When tetragonal Sr₂PdLi in P4/mmm is calculated with DFT (PBEsol) (remark: without LO-TO splitting), the highest Γ-point phonon frequency is 240 cm^-1.
We ran SevenNet-0 (machine-learned potential) on cubic NaReF₆ in Fm3̄m (remark: without LO-TO splitting) and found that its highest Γ-point phonon frequency is 634 cm^-1.
We ran PET-OMAD-S (machine-learned potential) on AgZrPd2 in P63/mmc (remark: without LO-TO splitting) and found that its highest Γ-point phonon frequency is 219 cm^-1.
We ran PET-MAD-S 1.6 (machine-learned potential) on tetragonal SrMgSb in I4/mmm (remark: without LO-TO splitting) and found that its highest Γ-point phonon frequency is 230 cm^-1.